Relaxed structures from a DFT study of Ni substituting for Ru at the coincidence interface of RuAl(110) with Ti-terminated TiN(111)

They can include metastable forms and reference structures, such as a clean host or a free molecule. Learned potentials proposed many of the starting structures, and made any amorphous part.

A periodic cell (Al78N63NiRu77Ti84), relaxed in r2SCAN with the first 68 atoms held:
303
Lattice="-2.9827 8.4365 0 -17.8964 -4.2182 0 0.049 0.2962 22.4024" pbc="T T T"
N -12.57 -0.913 18.349
N -15.535 -0.338 18.343
N -14.607 4.693 18.337
N -14.542 -3.151 18.364
N -17.485 -2.55 18.403
N -9.612 -1.518 18.416
N -18.515 0.248 18.357
N -7.617 0.705 18.439
N -10.617 1.309 18.4
N -13.598 1.882 18.378
N -16.556 2.457 18.387
N -19.497 3.048 18.406
N -8.658 3.514 18.415
N -11.647 4.104 18.364
N -3.623 5.074 18.389
N -6.622 5.694 18.447
N -4.571 7.875 18.431
N -4.587 0.071 18.464
N -2.596 2.283 18.455
N -5.631 2.909 18.454
N -9.627 6.313 18.472
Ti -12.896 -2.577 19.523
Ti -15.791 -1.997 19.533
Ti -11.995 2.434 19.497
Ti -0.883 2.808 19.515
Ti -14.958 3.036 19.514
Ti -12.997 5.222 19.54
Ti -4.922 6.165 19.546
Ti -7.98 -0.923 19.558
Ti -10.929 -0.317 19.562
Ti -13.887 0.222 19.587
Ti -2.849 0.608 19.623
Ti -16.855 0.752 19.596
Ti -5.904 1.201 19.615
Ti -8.972 1.828 19.593
Ti -3.946 3.429 19.582
Ti -17.883 3.623 19.553
Ti -7.011 4.033 19.61
Ti -10.038 4.619 19.611
Ti -1.94 5.539 19.564
Ti -7.95 6.827 19.589
Ti -2.895 8.449 19.572
Ru -15.34 4.634 21.64
Ru -18.453 4.808 21.649
Ru -12.335 0.42 21.672
Ru -9.36 0.365 21.673
Ru -15.378 0.53 21.69
Ru -18.414 0.641 21.697
Ru -0.652 0.641 21.748
Ru -12.19 4.625 21.726
Ru -3.452 4.836 21.716
Ru -6.486 0.363 21.788
Ru -9.165 4.659 21.817
Ru -6.302 4.822 21.774
Al -10.859 -1.746 21.929
Al -13.932 -1.593 21.899
Al -17.003 -1.483 21.92
Ru -3.638 0.549 21.852
Al -13.752 2.548 21.922
Al -10.732 2.527 21.921
Al -16.845 2.63 21.941
Al -7.798 2.546 21.99
Al -4.996 2.647 22.024
Al -2.088 2.718 21.974
Al -19.919 2.755 21.967
Al -10.791 6.669 22.092
Al -4.99 6.977 22.1
Al -7.888 6.814 22.215
Al -16.953 -3.95 1.535
Ru -15.446 -1.877 1.535
Ru -12.423 -1.93 1.529
Al -16.934 0.248 1.507
Al -13.905 0.19 1.495
Al -10.907 0.16 1.516
Ru -15.397 2.311 1.542
Al -16.919 4.438 1.484
Al -13.887 4.383 1.505
Al -2.032 4.486 1.544
Ru -9.429 -1.959 1.602
Ru -18.443 -1.839 1.587
Al -7.959 0.177 1.606
Al -2.045 0.271 1.625
Ru -12.385 2.275 1.555
Ru -9.415 2.278 1.601
Ru -6.463 2.314 1.647
Ru -18.425 2.365 1.561
Ru -3.511 2.358 1.634
Al -10.886 4.367 1.599
Al -4.968 4.455 1.624
Ru -3.508 6.603 1.639
Al -5.017 0.221 1.679
Al -7.9 4.407 1.661
Ru -9.442 6.496 1.736
Ru -6.46 6.569 1.741
Al -13.92 -1.896 3.648
Ru -18.419 0.228 3.645
Ru -15.421 0.213 3.606
Ru -12.417 0.202 3.621
Ru -18.401 4.444 3.635
Ru -15.418 4.423 3.611
Al -16.918 -1.886 3.68
Al -10.935 -1.91 3.689
Ru -9.443 0.193 3.684
Ru -6.478 0.209 3.748
Ru -0.508 0.236 3.696
Al -19.892 2.341 3.723
Al -16.915 2.325 3.661
Al -13.914 2.313 3.659
Al -10.923 2.31 3.708
Al -2.008 2.336 3.742
Ru -12.427 4.411 3.67
Ru -9.436 4.419 3.728
Ru -3.488 4.45 3.711
Ru -3.492 0.229 3.754
Al -7.957 2.315 3.766
Al -4.981 2.33 3.781
Ru -6.457 4.436 3.755
Al -10.957 6.529 3.785
Al -7.957 6.545 3.839
Al -4.964 6.555 3.81
Al -16.918 0.203 5.702
Al -13.924 0.217 5.677
Al -10.926 0.223 5.742
Al -16.895 4.428 5.738
Al -13.942 4.437 5.727
Ru -18.391 -1.914 5.82
Ru -15.405 -1.907 5.762
Ru -12.421 -1.889 5.772
Al -7.974 0.226 5.835
Al -1.981 0.207 5.837
Ru -18.394 2.308 5.803
Ru -15.424 2.322 5.76
Ru -12.442 2.36 5.795
Al -19.87 4.422 5.777
Al -10.95 4.444 5.791
Al -1.99 4.418 5.792
Ru -9.457 -1.912 5.87
Al -4.98 0.221 5.867
Ru -9.463 2.347 5.854
Ru -6.476 2.334 5.895
Ru -3.481 2.315 5.88
Al -7.977 4.447 5.858
Al -4.972 4.43 5.857
Ru -6.463 6.546 5.907
Ru -3.465 6.529 5.868
Ru -9.469 6.559 5.899
Al -13.872 -1.903 7.838
Ru -15.425 0.179 7.772
Ru -12.445 0.275 7.782
Al -13.989 2.331 7.842
Al -16.853 -1.956 7.891
Al -10.946 -1.843 7.914
Ru -18.373 0.155 7.873
Ru -0.453 0.159 7.928
Ru -9.474 0.272 7.926
Al -16.908 2.304 7.887
Al -11.003 2.392 7.916
Ru -18.354 4.401 7.883
Ru -15.36 4.446 7.873
Ni -12.482 4.47 7.881
Ru -3.457 0.199 7.979
Ru -6.478 0.263 7.984
Al -19.847 2.274 7.968
Al -4.969 2.327 8.023
Al -1.947 2.271 7.98
Al -8.008 2.382 8.008
Ru -6.502 4.45 7.974
Ru -3.461 4.396 7.952
Ru -9.558 4.489 7.961
Al -4.952 6.51 8.004
Al -10.976 6.613 8.001
Al -7.985 6.569 8.017
Al -13.943 0.251 9.699
Al -16.841 0.079 9.815
Al -11.059 0.407 9.829
Al -19.741 4.338 9.938
Al -1.913 4.299 9.946
Al -16.825 4.411 9.885
Al -14.03 4.53 9.935
Al -1.85 0.1 9.995
Al -4.924 0.209 10.016
Al -7.984 0.378 9.989
Al -4.991 4.428 9.969
Al -11.127 4.54 9.978
Al -8.097 4.509 9.985
Ru -15.206 -1.929 10.062
Ru -12.357 -1.737 10.122
Ru -15.524 2.236 10.132
Ru -12.664 2.448 10.058
Ru -18.198 -2.023 10.166
Ru -9.491 -1.727 10.238
Ru -18.378 2.22 10.198
Ru -9.654 2.438 10.185
Ru -3.42 6.412 10.216
Ru -6.462 6.522 10.222
Ru -9.511 6.634 10.233
Ru -3.385 2.247 10.265
Ru -6.497 2.43 10.274
Ti -12.949 -2.587 12.297
Ti -16.005 -1.991 12.29
Ti -7.926 -1.066 12.349
Ti -13.886 0.225 12.321
Ti -11.793 2.427 12.293
Ti -1.045 2.824 12.342
Ti -14.827 3.021 12.302
Ti -17.893 3.626 12.328
Ti -12.862 5.215 12.323
Ti -2.002 5.735 12.349
Ti -4.984 6.304 12.317
Ti -7.951 6.832 12.326
Ti -10.865 -0.471 12.351
Ti -3.065 0.615 12.38
Ti -16.917 0.889 12.366
Ti -5.959 1.194 12.39
Ti -8.84 1.833 12.376
Ti -3.955 3.431 12.36
Ti -6.881 4.018 12.395
Ti -9.843 4.618 12.413
Ti -3.059 8.465 12.398
N -14.267 -1.454 13.449
N -12.209 0.737 13.434
N -11.235 -2.092 13.473
N -17.266 -0.82 13.483
N -9.24 0.133 13.495
N -1.37 1.168 13.511
N -15.215 1.359 13.464
N -4.313 1.769 13.549
N -18.215 1.98 13.523
N -10.193 2.949 13.545
N -13.176 3.535 13.493
N -2.341 4.008 13.507
N -16.206 4.143 13.457
N -5.283 4.597 13.525
N -19.242 4.772 13.458
N -8.241 5.172 13.533
N -11.219 5.742 13.511
N -6.285 -0.471 13.564
N -7.23 2.361 13.575
N -3.323 6.807 13.557
N -6.304 7.392 13.57
Ti -14.587 -3.136 14.641
Ti -17.564 -2.521 14.686
Ti -9.573 -1.549 14.698
Ti -12.571 -0.933 14.671
Ti -15.572 -0.323 14.667
Ti -18.568 0.3 14.701
Ti -7.614 0.675 14.743
Ti -10.569 1.271 14.687
Ti -13.54 1.86 14.651
Ti -2.644 2.297 14.72
Ti -16.533 2.489 14.675
Ti -19.525 3.114 14.705
Ti -11.564 4.088 14.721
Ti -14.566 4.698 14.673
Ti -3.641 5.133 14.716
Ti -6.617 5.709 14.723
Ti -9.578 6.294 14.729
Ti -4.632 7.931 14.747
Ti -4.642 0.084 14.769
Ti -5.608 2.893 14.758
Ti -8.573 3.497 14.763
N -12.905 -2.607 15.906
N -15.883 -2.005 15.921
N -10.921 -0.393 15.932
N -13.901 0.205 15.906
N -16.88 0.806 15.926
N -11.912 2.411 15.931
N -14.893 3.011 15.913
N -17.873 3.624 15.93
N -12.909 5.233 15.935
N -7.933 -0.991 15.979
N -2.972 0.623 15.992
N -5.949 1.224 16.006
N -8.929 1.819 15.977
N -0.977 2.822 15.954
N -3.964 3.43 15.982
N -6.944 4.042 15.998
N -9.926 4.64 15.979
N -1.971 5.637 15.956
N -4.958 6.248 15.986
N -7.936 6.848 16.004
N -2.964 8.451 15.959
Ti -14.213 -1.467 17.143
Ti -13.266 3.556 17.148
Ti -11.241 -2.058 17.17
Ti -17.206 -0.876 17.167
Ti -6.282 -0.451 17.24
Ti -9.281 0.163 17.213
Ti -12.261 0.759 17.181
Ti -1.291 1.14 17.227
Ti -15.222 1.345 17.189
Ti -18.197 1.921 17.197
Ti -7.271 2.355 17.24
Ti -10.272 2.961 17.189
Ti -2.313 3.941 17.207
Ti -16.23 4.161 17.154
Ti -5.304 4.564 17.236
Ti -19.194 4.759 17.192
Ti -11.268 5.78 17.223
Ti -3.27 6.755 17.213
Ti -6.265 7.377 17.246
Ti -4.268 1.754 17.271
Ti -8.296 5.192 17.257

A periodic cell (Al78N63NiRu77Ti84), relaxed in r2SCAN with the first 68 atoms held:
303
Lattice="-2.9827 8.4365 0 -17.8964 -4.2182 0 0.049 0.2962 22.4024" pbc="T T T"
N -12.57 -0.913 18.349
N -15.535 -0.338 18.343
N -14.607 4.693 18.337
N -14.542 -3.151 18.364
N -17.485 -2.55 18.403
N -9.612 -1.518 18.416
N -18.515 0.248 18.357
N -7.617 0.705 18.439
N -10.617 1.309 18.4
N -13.598 1.882 18.378
N -16.556 2.457 18.387
N -19.497 3.048 18.406
N -8.658 3.514 18.415
N -11.647 4.104 18.364
N -3.623 5.074 18.389
N -6.622 5.694 18.447
N -4.571 7.875 18.431
N -4.587 0.071 18.464
N -2.596 2.283 18.455
N -5.631 2.909 18.454
N -9.627 6.313 18.472
Ti -12.896 -2.577 19.523
Ti -15.791 -1.997 19.533
Ti -11.995 2.434 19.497
Ti -0.883 2.808 19.515
Ti -14.958 3.036 19.514
Ti -12.997 5.222 19.54
Ti -4.922 6.165 19.546
Ti -7.98 -0.923 19.558
Ti -10.929 -0.317 19.562
Ti -13.887 0.222 19.587
Ti -2.849 0.608 19.623
Ti -16.855 0.752 19.596
Ti -5.904 1.201 19.615
Ti -8.972 1.828 19.593
Ti -3.946 3.429 19.582
Ti -17.883 3.623 19.553
Ti -7.011 4.033 19.61
Ti -10.038 4.619 19.611
Ti -1.94 5.539 19.564
Ti -7.95 6.827 19.589
Ti -2.895 8.449 19.572
Ru -15.34 4.634 21.64
Ru -18.453 4.808 21.649
Ru -12.335 0.42 21.672
Ru -9.36 0.365 21.673
Ru -15.378 0.53 21.69
Ru -18.414 0.641 21.697
Ru -0.652 0.641 21.748
Ru -12.19 4.625 21.726
Ru -3.452 4.836 21.716
Ru -6.486 0.363 21.788
Ru -9.165 4.659 21.817
Ru -6.302 4.822 21.774
Al -10.859 -1.746 21.929
Al -13.932 -1.593 21.899
Al -17.003 -1.483 21.92
Ru -3.638 0.549 21.852
Al -13.752 2.548 21.922
Al -10.732 2.527 21.921
Al -16.845 2.63 21.941
Al -7.798 2.546 21.99
Al -4.996 2.647 22.024
Al -2.088 2.718 21.974
Al -19.919 2.755 21.967
Al -10.791 6.669 22.092
Al -4.99 6.977 22.1
Al -7.888 6.814 22.215
Al -16.956 -3.954 1.537
Ru -15.447 -1.882 1.534
Ru -12.424 -1.937 1.527
Al -16.933 0.243 1.504
Al -13.91 0.186 1.493
Al -10.909 0.155 1.51
Ru -15.399 2.307 1.542
Al -16.918 4.433 1.489
Al -13.889 4.379 1.504
Al -2.033 4.482 1.545
Ru -9.429 -1.964 1.603
Ru -18.444 -1.845 1.59
Al -7.956 0.173 1.603
Al -2.046 0.267 1.629
Ru -12.385 2.27 1.556
Ru -9.415 2.276 1.6
Ru -6.462 2.31 1.647
Ru -18.426 2.36 1.561
Ru -3.51 2.354 1.633
Al -10.885 4.364 1.599
Al -4.966 4.452 1.624
Ru -3.508 6.598 1.637
Al -5.013 0.218 1.681
Al -7.903 4.404 1.661
Ru -9.441 6.492 1.736
Ru -6.46 6.567 1.741
Al -13.925 -1.908 3.646
Ru -18.414 0.22 3.64
Ru -15.425 0.204 3.609
Ru -12.421 0.192 3.617
Ru -18.404 4.434 3.633
Ru -15.413 4.415 3.619
Al -16.922 -1.898 3.682
Al -10.937 -1.918 3.683
Ru -9.443 0.191 3.675
Ru -6.476 0.202 3.748
Ru -0.51 0.224 3.698
Al -19.895 2.33 3.725
Al -16.918 2.319 3.663
Al -13.919 2.303 3.659
Al -10.925 2.303 3.706
Al -2.011 2.327 3.747
Ru -12.43 4.402 3.666
Ru -9.44 4.411 3.734
Ru -6.459 4.429 3.748
Ru -3.488 4.442 3.714
Ru -3.493 0.226 3.76
Al -7.952 2.31 3.764
Al -4.976 2.324 3.787
Al -10.954 6.521 3.78
Al -7.954 6.539 3.839
Al -4.965 6.549 3.812
Al -16.928 0.188 5.71
Al -13.935 0.203 5.682
Al -10.933 0.219 5.734
Al -16.907 4.414 5.733
Ru -18.396 -1.927 5.824
Ru -15.412 -1.922 5.76
Ru -12.427 -1.899 5.765
Ru -9.461 -1.887 5.837
Al -7.965 0.222 5.827
Al -1.987 0.2 5.842
Ru -18.403 2.292 5.808
Ru -15.432 2.308 5.762
Ru -12.446 2.329 5.777
Ru -9.456 2.338 5.847
Al -19.88 4.406 5.774
Al -13.933 4.428 5.752
Al -10.958 4.438 5.809
Al -4.973 4.422 5.841
Al -1.982 4.408 5.773
Al -4.971 0.218 5.872
Ru -6.468 2.328 5.897
Ru -3.479 2.341 5.914
Al -7.964 4.437 5.856
Ru -6.458 6.535 5.91
Ru -3.468 6.495 5.887
Ru -9.464 6.551 5.898
Al -13.89 -1.912 7.834
Ru -15.442 0.172 7.782
Ru -12.45 0.247 7.778
Al -13.988 2.332 7.849
Al -16.867 -1.966 7.889
Al -10.946 -1.87 7.909
Ru -18.429 0.136 7.885
Ru -0.456 0.128 7.929
Ru -9.472 0.267 7.906
Al -16.925 2.282 7.893
Al -11 2.376 7.91
Ru -18.374 4.387 7.879
Ru -15.425 4.428 7.867
Ni -3.462 4.389 7.935
Ru -12.469 4.461 7.911
Ru -6.48 0.235 7.983
Ru -3.459 0.195 7.992
Al -1.946 2.238 7.98
Al -19.851 2.26 7.966
Al -4.966 2.302 8.023
Al -7.988 2.362 8.005
Ru -6.442 4.43 7.968
Ru -9.489 4.467 7.958
Al -4.957 6.503 8.002
Al -10.976 6.58 8
Al -7.97 6.551 8.017
Al -13.953 0.219 9.7
Al -16.866 0.052 9.819
Al -11.044 0.366 9.816
Al -19.747 4.311 9.942
Al -1.937 4.272 9.949
Al -16.841 4.385 9.891
Al -14.036 4.489 9.921
Al -1.842 0.063 9.997
Al -4.931 0.187 10.018
Al -7.992 0.348 9.982
Al -4.989 4.4 9.973
Al -11.105 4.506 9.99
Al -8.072 4.485 9.986
Ru -15.22 -1.953 10.06
Ru -12.368 -1.765 10.122
Ru -15.54 2.209 10.146
Ru -12.673 2.374 10.096
Ru -18.22 -2.053 10.163
Ru -9.49 -1.762 10.24
Ru -18.395 2.188 10.191
Ru -9.644 2.411 10.184
Ru -3.427 6.354 10.174
Ru -6.456 6.504 10.218
Ru -9.501 6.61 10.242
Ru -3.383 2.224 10.252
Ru -6.483 2.401 10.264
Ti -12.954 -2.583 12.298
Ti -16.005 -1.989 12.29
Ti -13.886 0.231 12.324
Ti -11.799 2.436 12.303
Ti -1.039 2.829 12.343
Ti -14.827 3.022 12.304
Ti -17.896 3.63 12.333
Ti -12.867 5.227 12.318
Ti -1.997 5.736 12.347
Ti -4.985 6.305 12.315
Ti -7.949 6.834 12.327
Ti -7.924 -1.066 12.352
Ti -10.873 -0.457 12.355
Ti -3.061 0.623 12.367
Ti -16.913 0.897 12.366
Ti -5.958 1.197 12.394
Ti -8.838 1.832 12.373
Ti -3.953 3.438 12.361
Ti -6.878 4.022 12.402
Ti -9.842 4.622 12.413
Ti -3.061 8.466 12.396
N -14.269 -1.45 13.449
N -12.21 0.742 13.441
N -16.262 -3.662 13.459
N -11.238 -2.085 13.474
N -17.264 -0.816 13.481
N -9.241 0.136 13.496
N -1.369 1.171 13.508
N -15.214 1.362 13.469
N -4.311 1.773 13.545
N -18.215 1.983 13.524
N -10.189 2.951 13.547
N -13.179 3.54 13.497
N -2.337 4.012 13.504
N -16.208 4.147 13.459
N -5.28 4.6 13.524
N -8.238 5.173 13.534
N -11.219 5.746 13.513
N -3.323 6.808 13.55
N -6.283 -0.469 13.563
N -7.229 2.363 13.575
N -6.301 7.396 13.566
Ti -14.588 -3.134 14.642
Ti -17.563 -2.518 14.686
Ti -9.573 -1.545 14.699
Ti -12.573 -0.931 14.673
Ti -15.572 -0.321 14.668
Ti -18.568 0.303 14.7
Ti -7.613 0.676 14.742
Ti -10.568 1.275 14.689
Ti -13.541 1.863 14.656
Ti -2.644 2.299 14.716
Ti -16.534 2.493 14.677
Ti -19.526 3.116 14.705
Ti -11.565 4.093 14.723
Ti -14.567 4.7 14.671
Ti -3.64 5.135 14.712
Ti -6.614 5.709 14.724
Ti -9.575 6.296 14.73
Ti -4.632 7.933 14.743
Ti -4.639 0.086 14.767
Ti -5.606 2.895 14.758
Ti -8.57 3.498 14.764
N -12.906 -2.606 15.906
N -15.884 -2.004 15.921
N -10.921 -0.391 15.933
N -13.902 0.207 15.909
N -16.88 0.807 15.927
N -11.911 2.414 15.933
N -14.894 3.014 15.914
N -17.874 3.626 15.931
N -12.909 5.235 15.935
N -7.933 -0.99 15.979
N -2.971 0.625 15.99
N -5.947 1.225 16.005
N -8.928 1.82 15.977
N -0.977 2.823 15.953
N -3.963 3.431 15.981
N -6.943 4.043 15.998
N -9.925 4.642 15.979
N -1.971 5.638 15.956
N -4.957 6.25 15.985
N -7.934 6.85 16.003
N -2.965 8.452 15.958
Ti -14.213 -1.465 17.144
Ti -13.266 3.557 17.148
Ti -11.24 -2.057 17.17
Ti -17.206 -0.875 17.168
Ti -6.282 -0.45 17.24
Ti -9.281 0.164 17.213
Ti -12.26 0.759 17.182
Ti -1.291 1.14 17.227
Ti -15.222 1.345 17.189
Ti -18.197 1.922 17.197
Ti -7.27 2.356 17.24
Ti -10.272 2.962 17.189
Ti -2.313 3.941 17.206
Ti -16.231 4.163 17.155
Ti -5.304 4.565 17.236
Ti -19.194 4.759 17.193
Ti -11.268 5.781 17.223
Ti -3.27 6.755 17.212
Ti -6.265 7.378 17.245
Ti -4.267 1.754 17.27
Ti -8.296 5.193 17.258

A periodic cell (Al78N63NiRu77Ti84), relaxed in r2SCAN with the first 68 atoms held:
303
Lattice="-2.9827 8.4365 0 -17.8964 -4.2182 0 0.049 0.2962 22.4024" pbc="T T T"
N -12.57 -0.913 18.349
N -15.535 -0.338 18.343
N -14.607 4.693 18.337
N -14.542 -3.151 18.364
N -17.485 -2.55 18.403
N -9.612 -1.518 18.416
N -18.515 0.248 18.357
N -7.617 0.705 18.439
N -10.617 1.309 18.4
N -13.598 1.882 18.378
N -16.556 2.457 18.387
N -19.497 3.048 18.406
N -8.658 3.514 18.415
N -11.647 4.104 18.364
N -3.623 5.074 18.389
N -6.622 5.694 18.447
N -4.571 7.875 18.431
N -4.587 0.071 18.464
N -2.596 2.283 18.455
N -5.631 2.909 18.454
N -9.627 6.313 18.472
Ti -12.896 -2.577 19.523
Ti -15.791 -1.997 19.533
Ti -11.995 2.434 19.497
Ti -0.883 2.808 19.515
Ti -14.958 3.036 19.514
Ti -12.997 5.222 19.54
Ti -4.922 6.165 19.546
Ti -7.98 -0.923 19.558
Ti -10.929 -0.317 19.562
Ti -13.887 0.222 19.587
Ti -2.849 0.608 19.623
Ti -16.855 0.752 19.596
Ti -5.904 1.201 19.615
Ti -8.972 1.828 19.593
Ti -3.946 3.429 19.582
Ti -17.883 3.623 19.553
Ti -7.011 4.033 19.61
Ti -10.038 4.619 19.611
Ti -1.94 5.539 19.564
Ti -7.95 6.827 19.589
Ti -2.895 8.449 19.572
Ru -15.34 4.634 21.64
Ru -18.453 4.808 21.649
Ru -12.335 0.42 21.672
Ru -9.36 0.365 21.673
Ru -15.378 0.53 21.69
Ru -18.414 0.641 21.697
Ru -0.652 0.641 21.748
Ru -12.19 4.625 21.726
Ru -3.452 4.836 21.716
Ru -6.486 0.363 21.788
Ru -9.165 4.659 21.817
Ru -6.302 4.822 21.774
Al -10.859 -1.746 21.929
Al -13.932 -1.593 21.899
Al -17.003 -1.483 21.92
Ru -3.638 0.549 21.852
Al -13.752 2.548 21.922
Al -10.732 2.527 21.921
Al -16.845 2.63 21.941
Al -7.798 2.546 21.99
Al -4.996 2.647 22.024
Al -2.088 2.718 21.974
Al -19.919 2.755 21.967
Al -10.791 6.669 22.092
Al -4.99 6.977 22.1
Al -7.888 6.814 22.215
Al -16.953 -3.954 1.535
Ru -15.448 -1.883 1.533
Ru -12.425 -1.939 1.526
Al -16.936 0.243 1.513
Al -13.912 0.184 1.495
Al -10.908 0.153 1.509
Ru -15.399 2.303 1.544
Al -16.92 4.432 1.49
Al -13.887 4.376 1.501
Al -2.028 4.482 1.548
Ru -9.429 -1.965 1.603
Ru -18.443 -1.841 1.589
Al -7.956 0.172 1.602
Al -2.047 0.268 1.622
Ru -12.385 2.268 1.556
Ru -9.415 2.276 1.6
Ru -6.462 2.309 1.646
Ru -18.425 2.359 1.56
Ru -3.511 2.353 1.635
Al -10.886 4.363 1.6
Al -4.966 4.451 1.624
Ru -3.507 6.597 1.639
Al -5.015 0.216 1.679
Al -7.903 4.403 1.664
Ru -9.441 6.49 1.735
Ru -6.46 6.564 1.741
Al -13.926 -1.912 3.645
Ru -15.424 0.199 3.614
Ru -12.421 0.189 3.613
Ru -18.405 4.431 3.639
Ru -15.408 4.412 3.611
Al -16.921 -1.897 3.682
Al -10.937 -1.918 3.683
Ru -18.417 0.222 3.655
Ru -9.442 0.189 3.674
Ru -6.475 0.199 3.748
Ru -0.514 0.224 3.689
Al -19.89 2.329 3.727
Al -16.917 2.316 3.666
Al -13.921 2.297 3.661
Al -10.927 2.299 3.707
Al -2.005 2.328 3.746
Ru -12.432 4.399 3.667
Ru -9.442 4.408 3.735
Ru -3.485 4.439 3.711
Ru -3.491 0.219 3.757
Al -7.953 2.308 3.762
Al -4.978 2.321 3.782
Ru -6.456 4.426 3.753
Al -10.956 6.518 3.78
Al -7.956 6.532 3.837
Al -4.963 6.543 3.811
Al -16.923 0.192 5.714
Al -13.933 0.198 5.678
Al -10.933 0.214 5.729
Al -16.895 4.414 5.711
Ru -18.385 -1.93 5.829
Ru -15.41 -1.945 5.778
Ru -12.431 -1.904 5.764
Ru -9.463 -1.892 5.836
Al -7.966 0.216 5.829
Al -1.974 0.192 5.84
Ru -18.398 2.325 5.834
Ru -15.435 2.307 5.767
Ru -12.449 2.324 5.78
Ru -9.457 2.334 5.846
Al -19.885 4.408 5.758
Al -13.941 4.424 5.753
Al -10.965 4.434 5.809
Al -1.982 4.407 5.797
Al -4.974 0.208 5.873
Ru -6.472 2.321 5.894
Ru -3.476 2.301 5.884
Al -7.97 4.433 5.856
Al -4.967 4.417 5.852
Ru -9.466 6.545 5.897
Ru -6.462 6.531 5.907
Ru -3.462 6.514 5.87
Al -13.877 -1.901 7.829
Ru -15.424 0.153 7.78
Ru -12.445 0.25 7.776
Ni -18.36 4.384 7.85
Al -16.854 -1.973 7.896
Al -10.953 -1.878 7.903
Ru -18.373 0.142 7.891
Ru -0.401 0.136 7.931
Ru -9.475 0.263 7.905
Al -16.916 2.268 7.896
Al -13.996 2.332 7.852
Al -11.004 2.376 7.912
Ru -15.481 4.421 7.868
Ru -12.488 4.456 7.913
Ru -6.477 0.235 7.986
Ru -3.441 0.18 7.985
Al -19.854 2.237 7.967
Al -1.936 2.246 7.984
Al -4.968 2.297 8.024
Al -7.998 2.358 8.006
Ru -6.487 4.43 7.97
Ru -3.46 4.367 7.951
Ru -9.506 4.466 7.958
Al -4.942 6.492 8.002
Al -10.982 6.578 8
Al -7.975 6.552 8.019
Al -13.95 0.197 9.701
Al -16.83 0.028 9.831
Al -11.048 0.355 9.814
Al -19.72 4.3 9.925
Al -16.842 4.354 9.896
Al -14.044 4.477 9.914
Ru -15.215 -2.019 10.028
Al -1.839 0.077 9.991
Al -4.924 0.19 10.015
Al -7.999 0.345 9.98
Al -1.923 4.266 9.953
Al -4.991 4.407 9.971
Al -11.112 4.501 9.99
Al -8.086 4.485 9.99
Ru -12.371 -1.781 10.112
Ru -15.538 2.195 10.141
Ru -12.676 2.362 10.095
Ru -18.194 -2.058 10.169
Ru -9.495 -1.769 10.238
Ru -18.383 2.178 10.186
Ru -9.654 2.404 10.185
Ru -3.413 6.392 10.208
Ru -6.457 6.506 10.222
Ru -9.504 6.613 10.242
Ru -3.386 2.223 10.268
Ru -6.5 2.402 10.271
Ti -12.954 -2.579 12.296
Ti -16.008 -1.976 12.282
Ti -13.892 0.239 12.323
Ti -11.8 2.438 12.301
Ti -1.041 2.828 12.347
Ti -14.828 3.026 12.303
Ti -17.896 3.641 12.336
Ti -12.868 5.23 12.315
Ti -1.998 5.737 12.346
Ti -4.981 6.303 12.316
Ti -7.949 6.831 12.326
Ti -7.923 -1.065 12.351
Ti -10.872 -0.452 12.354
Ti -3.059 0.615 12.377
Ti -16.923 0.905 12.364
Ti -5.953 1.196 12.391
Ti -8.837 1.834 12.372
Ti -3.951 3.431 12.361
Ti -6.877 4.02 12.4
Ti -9.843 4.622 12.413
Ti -3.058 8.47 12.394
N -14.27 -1.444 13.443
N -12.212 0.745 13.44
N -16.262 -3.653 13.454
N -11.238 -2.082 13.471
N -17.267 -0.812 13.483
N -9.241 0.137 13.495
N -1.368 1.171 13.511
N -15.219 1.368 13.468
N -4.309 1.769 13.55
N -18.217 1.99 13.524
N -10.189 2.952 13.547
N -13.181 3.543 13.495
N -2.339 4.01 13.508
N -16.209 4.152 13.458
N -5.279 4.598 13.525
N -8.238 5.173 13.534
N -11.22 5.747 13.512
N -6.283 -0.469 13.563
N -7.228 2.363 13.576
N -3.321 6.81 13.554
N -6.301 7.392 13.57
Ti -14.589 -3.128 14.64
Ti -17.562 -2.517 14.684
Ti -9.574 -1.544 14.698
Ti -12.575 -0.928 14.671
Ti -15.574 -0.317 14.665
Ti -18.568 0.306 14.7
Ti -7.613 0.677 14.741
Ti -10.568 1.276 14.689
Ti -13.541 1.866 14.656
Ti -2.643 2.298 14.721
Ti -16.535 2.497 14.678
Ti -19.526 3.12 14.705
Ti -11.566 4.094 14.721
Ti -14.569 4.703 14.67
Ti -3.638 5.135 14.714
Ti -6.614 5.71 14.724
Ti -9.576 6.296 14.731
Ti -4.631 7.932 14.746
Ti -4.641 0.084 14.768
Ti -5.605 2.894 14.759
Ti -8.571 3.499 14.764
N -12.907 -2.603 15.905
N -15.884 -2.001 15.92
N -10.922 -0.39 15.932
N -13.903 0.208 15.908
N -16.881 0.81 15.926
N -11.912 2.415 15.932
N -14.895 3.016 15.914
N -17.875 3.629 15.93
N -12.91 5.236 15.934
N -7.933 -0.99 15.978
N -2.971 0.624 15.992
N -5.948 1.225 16.006
N -8.928 1.821 15.977
N -0.977 2.825 15.954
N -3.963 3.432 15.982
N -6.943 4.042 15.998
N -9.926 4.642 15.979
N -1.97 5.64 15.956
N -4.956 6.25 15.986
N -7.935 6.849 16.004
N -2.964 8.454 15.958
Ti -14.213 -1.464 17.144
Ti -13.266 3.558 17.148
Ti -11.241 -2.057 17.17
Ti -17.206 -0.874 17.167
Ti -6.282 -0.45 17.24
Ti -9.281 0.164 17.213
Ti -12.261 0.76 17.182
Ti -1.291 1.14 17.228
Ti -15.222 1.346 17.189
Ti -18.198 1.923 17.198
Ti -7.271 2.356 17.24
Ti -10.273 2.962 17.189
Ti -2.313 3.942 17.207
Ti -16.231 4.164 17.154
Ti -5.304 4.565 17.237
Ti -19.194 4.76 17.192
Ti -11.268 5.781 17.223
Ti -3.269 6.755 17.212
Ti -6.265 7.378 17.246
Ti -4.267 1.754 17.271
Ti -8.296 5.193 17.258
